Relaxed structures from a DFT study of Ca on Y's site next to N on O's site in Y2O3 (Ia-3)

They can include metastable forms and reference structures, such as a clean host or a free molecule. Learned potentials proposed many of the starting structures, and made any amorphous part.

A periodic cell (CaNO95Y63, charge +2, net moment 2 μB), relaxed in HSE06:
160
Lattice="0 -10.5872 -10.5872 10.5872 0 10.5872 -10.5872 -10.5872 0" pbc="T T T"
O -1.618 -11.869 -9.433
O -4.139 -14.324 -9.323
O -6.581 -17.002 -9.01
Y -7.961 -18.494 -7.935
Y -4.956 -15.889 -7.928
Y -2.651 -13.242 -7.934
Y -0.359 -10.587 -7.94
O -6.564 -14.732 -6.898
O -4.02 -11.752 -6.895
O 1.266 -9.427 -6.913
O -4.097 -17.509 -6.57
O -1.169 -12.192 -6.56
O -6.531 -19.483 -6.526
O -8.996 -17.139 -6.454
O -3.696 -14.623 -6.45
O -1.618 -9.305 -6.447
Y -5.293 -13.234 -5.636
Y -0.012 -7.938 -5.641
Y -2.652 -16.211 -5.259
Y -7.938 -15.532 -5.289
Y -2.65 -10.928 -5.286
Y 2.643 -10.217 -5.278
Y -5.306 -18.518 -4.951
Y -0.004 -13.229 -4.95
O -3.667 -19.883 -4.126
O -6.901 -17.142 -4.132
O -1.6 -14.609 -4.136
O 1.607 -11.856 -4.136
O -3.692 -9.309 -4.085
O -1.153 -17.483 -4.018
O -6.457 -14.275 -4.025
O -4.143 -12.183 -4.017
O 1.163 -8.972 -4.032
O -1.183 -6.894 -4.02
O -4.025 -17.027 -3.688
O -9.325 -14.721 -3.692
O 1.271 -14.72 -3.683
O -1.27 -11.745 -3.681
O 4.031 -9.419 -3.681
Y -2.651 -13.252 -2.664
Y 0.374 -10.588 -2.675
Y 5.641 -10.576 -2.662
Y -2.651 -18.508 -2.628
Y -5.647 -15.88 -2.646
Y -0.34 -15.88 -2.647
Y -7.934 -13.242 -2.648
Y 2.631 -13.226 -2.635
Y -4.947 -10.598 -2.631
Y -2.647 -7.92 -2.642
Y 2.652 -7.931 -2.644
Y -0.346 -5.294 -2.646
O -1.27 -20.016 -1.612
O 1.271 -17.04 -1.609
O -4.025 -14.733 -1.605
O -6.557 -11.754 -1.612
O 4.034 -11.75 -1.621
O -1.246 -9.437 -1.638
O 1.262 -6.454 -1.6
O -1.153 -14.278 -1.275
O -9.425 -12.202 -1.26
O 1.171 -12.184 -1.276
O 6.444 -8.99 -1.275
O 4.131 -6.899 -1.268
O -1.183 -3.693 -1.272
O -1.6 -17.151 -1.157
O -6.901 -14.619 -1.16
O 3.687 -14.606 -1.163
O -3.668 -11.877 -1.166
O 6.896 -11.865 -1.208
O 1.605 -9.315 -1.16
O -1.602 -6.572 -1.151
O -4.092 -9.035 -1.109
Y -0.004 -18.532 -0.343
Y -5.305 -13.242 -0.342
Y 5.294 -13.237 -0.349
Y 0.018 -7.932 -0.347
Y -2.504 -10.326 -0.134
Y 2.61 -16.196 -0.007
Y -2.652 -15.55 -0.035
Y -7.946 -10.957 -0.016
Y 2.666 -10.922 -0.002
Y 7.937 -10.245 -0.007
Y 2.649 -5.642 -0.003
Y -2.649 -4.965 0
Y 0.05 -13.246 0.311
Y 5.294 -7.939 0.344
Y -5.398 -7.846 0.262
Y -0.012 -2.649 0.349
O -1.551 -11.894 1.135
O -6.874 -9.257 1.081
O 1.611 -14.603 1.161
O -6.53 -12.276 1.233
O 3.695 -9.314 1.161
O -3.697 -6.683 1.168
O 6.891 -6.551 1.157
O 1.592 -4.034 1.162
O 1.145 -17.467 1.265
O -4.097 -14.253 1.277
O 4.149 -12.19 1.264
O -1.23 -9.007 1.259
O 9.418 -8.981 1.268
O 1.149 -6.918 1.277
O -1.246 -14.747 1.585
O 1.28 -11.737 1.602
O 6.567 -9.422 1.602
O 4.024 -6.442 1.606
O -1.28 -4.161 1.599
O 1.266 -1.16 1.621
O -3.753 -10.054 2.16
Y -2.517 -13.353 2.576
Y 2.662 -13.227 2.647
Ca -6.033 -10.583 2.644
Y -0.329 -10.588 2.648
Y 4.96 -10.587 2.647
Y 2.662 -7.947 2.648
Y 7.936 -7.931 2.641
Y 0.363 -5.283 2.637
Y 5.631 -5.285 2.635
Y 2.628 -2.678 2.642
Y 0.363 -15.89 2.658
Y -2.518 -7.822 2.718
N -3.644 -10.977 2.992
O 1.28 -9.437 3.693
O -1.247 -6.427 3.708
O 9.307 -6.425 3.696
O 4.007 -4.171 3.717
O 1.149 -14.255 4.019
O -1.23 -12.171 4.039
O 4.149 -8.983 4.031
O 6.449 -6.85 4.031
O 1.147 -3.705 4.03
O 3.695 -11.86 4.133
O 1.611 -6.57 4.133
O 6.89 -3.903 4.126
O -1.552 -9.279 4.158
O 3.722 -1.327 4.212
Y 0.049 -7.928 4.982
Y 5.19 -2.742 5.034
Y 2.666 -10.252 5.297
Y 7.938 -5.622 5.295
Y 2.61 -4.978 5.302
Y -2.502 -10.846 5.43
Y 0.019 -13.243 5.645
Y 5.294 -7.937 5.643
O 8.985 -4.015 6.447
O 6.496 -1.55 6.401
O 1.605 -11.859 6.455
O 3.687 -6.568 6.458
O 1.171 -8.99 6.57
O 4.128 -3.707 6.585
O -1.245 -11.737 6.934
O 4.034 -9.424 6.916
O 6.563 -6.446 6.911
Y 2.631 -7.947 7.93
Y 4.943 -5.293 7.941
Y 7.941 -2.667 7.937
Y 0.374 -10.585 7.97
O 6.563 -4.14 8.971
O 4.128 -6.879 9.297
O 1.606 -9.318 9.43

A periodic cell (CaNO95Y63, charge +1, net moment 1 μB), relaxed in HSE06:
160
Lattice="0 -10.5872 -10.5872 10.5872 0 10.5872 -10.5872 -10.5872 0" pbc="T T T"
O -1.627 -11.867 -9.432
O -4.14 -14.329 -9.324
O -6.581 -17.01 -9.004
Y -7.966 -18.508 -7.935
Y -4.951 -15.903 -7.928
Y -2.654 -13.245 -7.936
Y -0.368 -10.584 -7.939
O -6.554 -14.737 -6.892
O -4.02 -11.754 -6.895
O 1.246 -9.424 -6.907
O -4.111 -17.512 -6.563
O -1.172 -12.192 -6.561
O -6.554 -19.467 -6.51
O -9.004 -17.138 -6.451
O -3.691 -14.627 -6.453
O -1.628 -9.303 -6.446
Y -5.29 -13.24 -5.634
Y -0.017 -7.933 -5.638
Y -2.648 -16.227 -5.276
Y -7.94 -15.534 -5.288
Y -2.652 -10.93 -5.285
Y 2.636 -10.216 -5.286
Y -5.312 -18.523 -4.947
Y -0.005 -13.23 -4.95
O -3.67 -19.892 -4.136
O -6.903 -17.142 -4.124
O -1.603 -14.614 -4.143
O 1.598 -11.853 -4.134
O -3.69 -9.31 -4.09
O -1.151 -17.487 -4.026
O -6.455 -14.273 -4.022
O -4.141 -12.185 -4.017
O 1.152 -8.97 -4.024
O -1.187 -6.889 -4.019
O -4.022 -17.031 -3.688
O -9.323 -14.722 -3.687
O 1.273 -14.721 -3.687
O -1.273 -11.745 -3.683
O 4.025 -9.424 -3.674
Y -0.342 -15.884 -2.654
Y -2.65 -13.249 -2.657
Y 0.36 -10.586 -2.66
Y 5.645 -10.579 -2.666
Y -2.648 -18.518 -2.641
Y -5.643 -15.878 -2.644
Y -7.937 -13.237 -2.644
Y 2.637 -13.222 -2.646
Y -4.943 -10.596 -2.625
Y -2.647 -7.932 -2.63
Y 2.648 -7.932 -2.641
Y -0.348 -5.292 -2.645
O -1.273 -20.017 -1.607
O 1.271 -17.04 -1.611
O -4.022 -14.73 -1.607
O 4.041 -11.754 -1.621
O -6.561 -11.746 -1.61
O -1.258 -9.436 -1.614
O 1.262 -6.45 -1.599
O -1.145 -14.282 -1.288
O -9.433 -12.198 -1.264
O 1.186 -12.184 -1.282
O 6.446 -8.987 -1.277
O 4.131 -6.897 -1.266
O -1.185 -3.692 -1.272
O -1.602 -17.153 -1.164
O -6.902 -14.615 -1.16
O 3.686 -14.608 -1.168
O -3.672 -11.877 -1.16
O 6.899 -11.863 -1.201
O 1.607 -9.316 -1.156
O -1.603 -6.57 -1.151
O -4.109 -9.028 -1.13
Y 5.298 -13.24 -0.353
Y -0.005 -18.53 -0.345
Y -5.309 -13.234 -0.334
Y 0.011 -7.939 -0.341
Y -2.545 -10.328 -0.054
Y 2.617 -16.205 -0.004
Y -2.642 -15.539 -0.024
Y -7.942 -10.949 0.004
Y 2.672 -10.924 -0.002
Y 7.935 -10.241 -0.006
Y 2.648 -5.637 0
Y -2.652 -4.971 0.001
Y 0.064 -13.257 0.304
Y -5.396 -7.871 0.277
Y 5.297 -7.932 0.344
Y -0.014 -2.647 0.347
O -1.475 -11.891 1.081
O -6.885 -9.26 1.096
O 1.631 -14.612 1.17
O -6.538 -12.271 1.235
O 3.701 -9.312 1.16
O -3.699 -6.693 1.169
O 6.898 -6.549 1.157
O 1.585 -4.031 1.161
O 1.137 -17.464 1.264
O -4.104 -14.259 1.264
O 4.164 -12.191 1.265
O -1.183 -8.992 1.271
O 9.415 -8.978 1.269
O 1.162 -6.911 1.274
O -1.243 -14.726 1.573
O 1.311 -11.742 1.604
O 6.567 -9.418 1.605
O 4.031 -6.438 1.606
O -1.284 -4.157 1.599
O 1.249 -1.156 1.617
O -3.727 -10.051 2.067
Y -2.552 -13.254 2.56
Y 2.67 -13.232 2.649
Y -0.32 -10.599 2.639
Y 4.962 -10.586 2.648
Y 2.665 -7.943 2.646
Y 7.934 -7.925 2.644
Y 0.349 -5.294 2.636
Y 5.64 -5.266 2.633
Y 2.627 -2.654 2.643
Y 0.351 -15.875 2.655
Ca -5.9 -10.562 2.677
Y -2.57 -7.914 2.718
N -3.621 -11.086 2.967
O 1.294 -9.438 3.688
O -1.265 -6.464 3.687
O 9.303 -6.424 3.697
O 4.005 -4.161 3.707
O 1.164 -14.259 4.023
O -1.176 -12.193 4.029
O 4.155 -8.982 4.03
O 6.447 -6.843 4.031
O 1.137 -3.709 4.028
O 3.702 -11.861 4.137
O 1.61 -6.569 4.129
O 6.889 -3.887 4.122
O -1.533 -9.298 4.168
O 3.696 -1.317 4.209
Y 0.043 -7.937 4.969
Y 5.19 -2.713 5.013
Y -2.568 -10.867 5.336
Y 2.668 -10.25 5.296
Y 7.934 -5.609 5.293
Y 2.614 -4.972 5.293
Y 0.014 -13.234 5.64
Y 5.298 -7.934 5.646
O 8.986 -4.013 6.45
O 6.475 -1.566 6.429
O 1.607 -11.856 6.456
O 3.685 -6.566 6.456
O 1.174 -8.989 6.568
O 4.132 -3.704 6.571
O -1.267 -11.726 6.9
O 4.037 -9.422 6.913
O 6.562 -6.445 6.91
Y 2.632 -7.95 7.932
Y 4.943 -5.293 7.938
Y 7.941 -2.652 7.926
Y 0.359 -10.587 7.956
O 6.563 -4.14 8.97
O 4.132 -6.885 9.304
O 1.601 -9.317 9.426

A periodic cell (CaNO95Y63, charge -1, net moment 1 μB), relaxed in HSE06:
160
Lattice="0 -10.5872 -10.5872 10.5872 0 10.5872 -10.5872 -10.5872 0" pbc="T T T"
O -1.617 -11.857 -9.428
O -4.133 -14.257 -9.314
O -6.553 -16.986 -8.984
Y -7.919 -18.508 -7.91
Y -4.936 -15.872 -7.935
Y -2.644 -13.228 -7.936
Y -0.34 -10.585 -7.942
O -6.56 -14.713 -6.892
O -4.025 -11.742 -6.896
O 1.253 -9.42 -6.892
O -4.128 -17.477 -6.555
O -1.157 -12.188 -6.559
O -6.502 -19.502 -6.524
O -1.614 -9.316 -6.453
O -9.008 -17.129 -6.434
O -3.682 -14.601 -6.441
Y -5.293 -13.231 -5.636
Y -0.001 -7.941 -5.642
Y -2.643 -16.229 -5.29
Y -7.942 -15.534 -5.296
Y -2.646 -10.934 -5.292
Y 2.661 -10.239 -5.318
Y -5.301 -18.532 -4.952
Y 0.003 -13.233 -4.943
O -3.687 -19.906 -4.132
O -6.9 -17.146 -4.13
O -1.602 -14.611 -4.128
O 1.592 -11.853 -4.123
O -3.69 -9.318 -4.144
O -1.154 -17.488 -4.019
O -6.45 -14.281 -4.028
O -4.132 -12.192 -4.022
O 1.154 -8.976 -4.02
O -1.159 -6.893 -4.028
O -4.017 -17.038 -3.682
O -9.324 -14.733 -3.7
O 1.271 -14.721 -3.681
O -1.274 -11.743 -3.684
O 4.024 -9.431 -3.675
Y -7.945 -13.25 -2.661
Y 2.648 -13.227 -2.653
Y -2.641 -7.944 -2.657
Y 2.645 -7.943 -2.653
Y -2.646 -18.529 -2.646
Y -5.639 -15.886 -2.647
Y -0.343 -15.884 -2.641
Y -2.648 -13.233 -2.642
Y -4.949 -10.587 -2.639
Y 0.35 -10.585 -2.65
Y 5.641 -10.585 -2.648
Y -0.352 -5.295 -2.65
O -6.563 -11.782 -1.654
O -1.273 -20.021 -1.606
O 1.273 -17.049 -1.605
O -4.019 -14.73 -1.609
O 4.024 -11.742 -1.601
O -1.264 -9.422 -1.608
O 1.266 -6.45 -1.606
O -1.156 -14.275 -1.268
O -9.461 -12.227 -1.3
O 1.159 -12.19 -1.265
O -4.117 -8.971 -1.299
O 6.454 -8.981 -1.267
O 4.135 -6.905 -1.27
O -1.166 -3.695 -1.273
O -1.598 -17.155 -1.154
O -6.905 -14.627 -1.171
O 3.685 -14.602 -1.16
O -3.692 -11.855 -1.157
O 6.899 -11.857 -1.156
O 1.608 -9.316 -1.156
O -1.61 -6.562 -1.161
Y 0.014 -18.537 -0.341
Y -5.305 -13.237 -0.348
Y 5.292 -13.233 -0.347
Y -0.002 -7.94 -0.349
Y 2.652 -16.224 0.005
Y -2.645 -15.534 0.002
Y -7.952 -11.012 -0.019
Y 2.645 -10.934 0
Y -2.654 -10.231 0.006
Y 7.94 -10.241 0
Y 2.643 -5.641 0.001
Y -2.644 -4.936 0.002
Y -5.243 -7.903 0.324
Y 5.292 -7.941 0.347
Y -0.002 -13.23 0.351
Y -0.007 -2.658 0.353
N -6.965 -9.255 1.019
O 1.606 -14.603 1.159
O -6.512 -12.261 1.216
O -1.603 -11.854 1.159
O 3.689 -9.319 1.16
O 6.899 -6.568 1.154
O -3.654 -6.522 1.186
O 1.594 -4.037 1.156
O 1.156 -17.47 1.271
O -4.131 -14.282 1.265
O 4.135 -12.19 1.271
O -1.141 -8.98 1.272
O 9.426 -8.984 1.269
O 1.161 -6.904 1.27
O -1.268 -14.722 1.602
O 1.273 -11.743 1.607
O -3.991 -9.371 1.558
O 6.561 -9.431 1.605
O 4.024 -6.457 1.602
O -1.272 -4.132 1.612
O 1.236 -1.19 1.607
Y 0.343 -15.878 2.645
Y 2.648 -13.234 2.648
Y -0.346 -10.586 2.648
Y 4.946 -10.587 2.648
Y -2.654 -7.946 2.645
Y 2.646 -7.94 2.646
Y 7.939 -7.942 2.646
Y 5.641 -5.291 2.646
Y -2.658 -13.225 2.653
Ca -5.608 -10.598 2.651
Y 0.35 -5.293 2.651
Y 2.658 -2.629 2.652
O -3.988 -11.786 3.727
O 1.273 -9.429 3.689
O 9.309 -6.453 3.682
O -1.262 -6.449 3.7
O 4.024 -4.15 3.687
O 1.162 -14.268 4.02
O -1.143 -12.194 4.021
O 4.135 -8.983 4.023
O 6.448 -6.906 4.021
O 1.148 -3.701 4.033
O 3.69 -11.854 4.136
O -1.599 -9.318 4.139
O 1.611 -6.568 4.134
O 6.899 -4.041 4.127
O 3.65 -1.311 4.184
Y 0.002 -7.94 4.947
Y 5.289 -2.63 4.935
Y -2.655 -10.94 5.286
Y 2.646 -10.239 5.296
Y 7.936 -5.641 5.287
Y 2.648 -4.944 5.292
Y -0.004 -13.235 5.637
Y 5.291 -7.94 5.642
O 1.603 -11.861 6.441
O 8.976 -4.025 6.45
O 3.684 -6.568 6.452
O 1.162 -8.983 6.563
O 4.131 -3.69 6.565
O 6.444 -1.608 6.578
O -1.274 -11.753 6.897
O 4.026 -9.43 6.896
O 6.562 -6.45 6.894
Y 0.342 -10.593 7.935
Y 4.942 -5.287 7.933
Y 7.936 -2.646 7.938
Y 2.656 -7.954 7.959
O 6.558 -4.134 8.984
O 4.139 -6.878 9.307
O 1.592 -9.337 9.418

A periodic cell (CaNO95Y63, charge +2, net moment 2 μB), relaxed in DD-r2SCAN (26.7% exact exchange):
160
Lattice="0 -10.5661 -10.5661 10.5661 0 10.5661 -10.5661 -10.5661 0" pbc="T T T"
O -1.616 -11.845 -9.415
O -4.131 -14.295 -9.305
O -6.567 -16.97 -8.991
Y -7.946 -18.459 -7.921
Y -4.948 -15.858 -7.912
Y -2.647 -13.216 -7.919
Y -0.357 -10.566 -7.925
O -6.552 -14.703 -6.885
O -4.013 -11.729 -6.882
O 1.264 -9.409 -6.899
O -4.089 -17.474 -6.559
O -6.515 -19.447 -6.516
O -1.167 -12.168 -6.548
O -8.978 -17.105 -6.442
O -3.689 -14.595 -6.438
O -1.616 -9.287 -6.435
Y -5.284 -13.208 -5.624
Y -0.012 -7.922 -5.628
Y -2.646 -16.178 -5.251
Y -7.924 -15.503 -5.279
Y -2.646 -10.905 -5.276
Y 2.638 -10.199 -5.268
Y -5.295 -18.48 -4.943
Y -0.004 -13.203 -4.942
O -3.662 -19.843 -4.119
O -6.889 -17.108 -4.125
O -1.597 -14.581 -4.128
O 1.605 -11.833 -4.13
O -3.685 -9.291 -4.079
O -1.152 -17.449 -4.011
O -6.445 -14.246 -4.017
O -4.136 -12.16 -4.01
O 1.16 -8.954 -4.025
O -1.181 -6.88 -4.013
O -4.018 -16.994 -3.681
O -9.308 -14.691 -3.685
O 1.267 -14.691 -3.675
O -1.269 -11.721 -3.674
O 4.022 -9.401 -3.675
Y -2.647 -13.226 -2.66
Y 0.37 -10.567 -2.67
Y 5.626 -10.555 -2.657
Y -2.648 -18.471 -2.623
Y -5.635 -15.849 -2.642
Y -0.339 -15.849 -2.642
Y -7.92 -13.216 -2.643
Y 2.625 -13.201 -2.63
Y -4.939 -10.576 -2.626
Y -2.643 -7.907 -2.636
Y 2.646 -7.915 -2.64
Y -0.345 -5.284 -2.641
O -1.269 -19.976 -1.61
O 1.267 -17.007 -1.607
O -4.018 -14.703 -1.602
O -6.545 -11.73 -1.608
O 4.025 -11.727 -1.619
O -1.245 -9.418 -1.634
O 1.258 -6.441 -1.597
O -1.152 -14.249 -1.272
O -9.407 -12.178 -1.258
O 1.167 -12.159 -1.274
O 6.43 -8.972 -1.273
O 4.122 -6.885 -1.266
O -1.181 -3.686 -1.269
O -1.598 -17.117 -1.155
O -6.889 -14.589 -1.158
O 3.679 -14.578 -1.16
O -3.662 -11.854 -1.163
O 6.881 -11.841 -1.206
O 1.601 -9.297 -1.159
O -4.085 -9.016 -1.11
O -1.6 -6.559 -1.149
Y -0.004 -18.495 -0.341
Y -5.295 -13.216 -0.34
Y 5.283 -13.21 -0.347
Y 0.017 -7.918 -0.346
Y -2.504 -10.307 -0.128
Y 2.606 -16.164 -0.008
Y -2.647 -15.52 -0.034
Y -7.931 -10.933 -0.015
Y 2.66 -10.899 -0.003
Y 7.92 -10.227 -0.007
Y 2.643 -5.629 -0.003
Y -2.645 -4.956 -0.001
Y 0.048 -13.22 0.309
Y 5.282 -7.924 0.341
Y -5.385 -7.835 0.263
Y -0.012 -2.644 0.346
O -1.551 -11.87 1.136
O -6.864 -9.239 1.078
O 1.607 -14.575 1.159
O -6.513 -12.248 1.233
O 3.686 -9.295 1.159
O -3.689 -6.668 1.164
O 6.877 -6.537 1.154
O 1.59 -4.025 1.16
O 1.143 -17.434 1.261
O -4.089 -14.223 1.275
O 4.14 -12.166 1.261
O -1.224 -8.989 1.256
O 9.399 -8.964 1.264
O 1.145 -6.904 1.274
O -1.244 -14.718 1.581
O 1.276 -11.715 1.598
O 6.553 -9.403 1.599
O 4.015 -6.429 1.602
O -1.278 -4.153 1.597
O 1.264 -1.158 1.618
O -3.753 -10.013 2.131
Y -2.512 -13.326 2.572
Y 2.656 -13.201 2.64
Ca -6.018 -10.56 2.636
Y -0.326 -10.567 2.642
Y 4.951 -10.566 2.642
Y 2.656 -7.931 2.642
Y 7.92 -7.916 2.636
Y 0.36 -5.273 2.633
Y 5.617 -5.274 2.629
Y 2.624 -2.672 2.638
Y 0.36 -15.858 2.651
Y -2.516 -7.81 2.708
N -3.629 -10.929 2.965
O 1.276 -9.418 3.685
O -1.244 -6.415 3.7
O 9.288 -6.412 3.687
O 3.999 -4.163 3.71
O 1.144 -14.226 4.009
O -1.234 -12.147 4.032
O 4.14 -8.965 4.022
O 6.435 -6.837 4.022
O 1.145 -3.696 4.022
O 3.686 -11.836 4.124
O -1.552 -9.262 4.146
O 1.608 -6.557 4.125
O 6.877 -3.896 4.118
O 3.718 -1.323 4.203
Y 0.048 -7.911 4.973
Y 5.182 -2.737 5.025
Y 2.66 -10.233 5.286
Y 7.921 -5.61 5.285
Y 2.605 -4.969 5.293
Y -2.498 -10.821 5.418
Y 0.017 -13.216 5.631
Y 5.283 -7.921 5.63
O 1.601 -11.835 6.442
O 3.679 -6.555 6.445
O 8.966 -4.007 6.433
O 6.483 -1.546 6.388
O 1.167 -8.973 6.557
O 4.118 -3.701 6.573
O -1.243 -11.715 6.92
O 4.025 -9.405 6.902
O 6.549 -6.433 6.897
Y 2.625 -7.931 7.914
Y 4.934 -5.284 7.926
Y 7.924 -2.661 7.92
Y 0.371 -10.564 7.953
O 6.549 -4.132 8.952
O 4.119 -6.868 9.28
O 1.603 -9.3 9.412

A periodic cell (CaNO95Y63, charge +1, net moment 1 μB), relaxed in DD-r2SCAN (26.7% exact exchange):
160
Lattice="0 -10.5661 -10.5661 10.5661 0 10.5661 -10.5661 -10.5661 0" pbc="T T T"
O -1.626 -11.843 -9.414
O -4.134 -14.3 -9.306
O -6.568 -16.979 -8.985
Y -7.953 -18.471 -7.92
Y -4.944 -15.872 -7.912
Y -2.65 -13.219 -7.921
Y -0.367 -10.563 -7.924
O -6.542 -14.708 -6.879
O -4.013 -11.73 -6.883
O 1.242 -9.406 -6.893
O -4.104 -17.477 -6.551
O -6.54 -19.43 -6.499
O -1.171 -12.168 -6.548
O -8.988 -17.104 -6.438
O -3.684 -14.598 -6.44
O -1.627 -9.285 -6.434
Y -5.281 -13.214 -5.622
Y -0.019 -7.917 -5.625
Y -2.643 -16.194 -5.268
Y -7.926 -15.505 -5.278
Y -2.649 -10.906 -5.275
Y 2.629 -10.198 -5.276
Y -5.302 -18.486 -4.94
Y -0.007 -13.204 -4.942
O -3.664 -19.853 -4.129
O -6.891 -17.107 -4.117
O -1.601 -14.585 -4.135
O 1.594 -11.83 -4.126
O -3.684 -9.291 -4.083
O -1.151 -17.454 -4.018
O -6.444 -14.244 -4.015
O -4.134 -12.161 -4.01
O 1.148 -8.952 -4.017
O -1.187 -6.875 -4.013
O -4.016 -16.997 -3.681
O -9.307 -14.692 -3.681
O 1.269 -14.691 -3.68
O -1.272 -11.721 -3.676
O 4.015 -9.406 -3.668
Y -2.645 -13.222 -2.652
Y 0.355 -10.564 -2.654
Y 5.63 -10.558 -2.661
Y -2.645 -18.481 -2.636
Y -0.341 -15.853 -2.65
Y -5.632 -15.846 -2.639
Y -7.924 -13.211 -2.64
Y 2.631 -13.197 -2.642
Y -4.936 -10.574 -2.621
Y -2.643 -7.917 -2.624
Y 2.641 -7.916 -2.637
Y -0.348 -5.282 -2.64
O -1.272 -19.978 -1.605
O 1.268 -17.007 -1.609
O -4.016 -14.7 -1.604
O -6.55 -11.722 -1.607
O 4.032 -11.731 -1.619
O -1.258 -9.416 -1.611
O 1.258 -6.437 -1.597
O -1.143 -14.253 -1.285
O -9.417 -12.175 -1.262
O 1.183 -12.159 -1.281
O 6.431 -8.969 -1.275
O 4.122 -6.883 -1.264
O -1.185 -3.684 -1.269
O -1.6 -17.118 -1.162
O -6.89 -14.586 -1.159
O 3.677 -14.58 -1.165
O -3.667 -11.852 -1.158
O 6.884 -11.838 -1.199
O 1.603 -9.298 -1.154
O -4.102 -9.008 -1.131
O -1.601 -6.557 -1.149
Y 5.286 -13.214 -0.35
Y -0.006 -18.493 -0.343
Y -5.3 -13.207 -0.333
Y 0.009 -7.924 -0.34
Y -2.545 -10.307 -0.05
Y 2.613 -16.174 -0.004
Y -2.638 -15.509 -0.025
Y -7.929 -10.926 0.003
Y 2.666 -10.901 -0.004
Y 7.917 -10.223 -0.006
Y 2.64 -5.623 0
Y -2.648 -4.963 0.001
Y 0.065 -13.231 0.301
Y -5.382 -7.863 0.281
Y 5.285 -7.916 0.341
Y -0.016 -2.643 0.345
O -1.474 -11.867 1.077
O -6.881 -9.243 1.093
O 1.628 -14.584 1.168
O -6.523 -12.243 1.235
O 3.692 -9.293 1.157
O -3.691 -6.677 1.166
O 6.883 -6.534 1.154
O 1.581 -4.022 1.159
O 1.134 -17.43 1.261
O -4.097 -14.228 1.26
O 4.154 -12.166 1.261
O -1.18 -8.975 1.267
O 9.395 -8.96 1.265
O 1.159 -6.897 1.271
O -1.243 -14.695 1.571
O 1.306 -11.72 1.6
O 6.552 -9.399 1.601
O 4.022 -6.424 1.602
O -1.283 -4.149 1.596
O 1.245 -1.155 1.613
O -3.737 -10.003 2.046
Y 0.348 -15.843 2.649
Y -2.547 -13.224 2.551
Y 2.664 -13.206 2.643
Y -0.319 -10.578 2.633
Y 4.952 -10.565 2.642
Y 2.658 -7.927 2.64
Y 7.917 -7.908 2.638
Y 0.345 -5.285 2.631
Y 5.626 -5.255 2.626
Y 2.621 -2.648 2.639
Ca -5.893 -10.538 2.667
Y -2.57 -7.903 2.708
N -3.613 -11.038 2.949
O 1.289 -9.419 3.68
O -1.263 -6.452 3.68
O 9.282 -6.41 3.688
O 3.996 -4.152 3.699
O 1.16 -14.23 4.014
O -1.18 -12.17 4.02
O 4.145 -8.963 4.022
O 6.432 -6.828 4.022
O 1.135 -3.7 4.02
O 3.693 -11.837 4.129
O 1.606 -6.556 4.121
O 6.877 -3.877 4.111
O -1.533 -9.282 4.157
O 3.688 -1.313 4.2
Y 0.041 -7.921 4.958
Y 5.181 -2.707 5.003
Y -2.564 -10.844 5.326
Y 2.661 -10.231 5.285
Y 7.917 -5.595 5.281
Y 2.608 -4.963 5.283
Y 0.012 -13.208 5.626
Y 5.287 -7.918 5.631
O 1.602 -11.832 6.442
O 3.677 -6.554 6.444
O 8.966 -4.005 6.436
O 6.461 -1.563 6.415
O 1.171 -8.971 6.554
O 4.123 -3.698 6.558
O -1.266 -11.703 6.885
O 4.028 -9.403 6.899
O 6.548 -6.432 6.895
Y 0.355 -10.566 7.939
Y 2.627 -7.935 7.917
Y 4.933 -5.284 7.924
Y 7.924 -2.647 7.91
O 6.549 -4.132 8.951
O 4.124 -6.875 9.288
O 1.596 -9.3 9.407
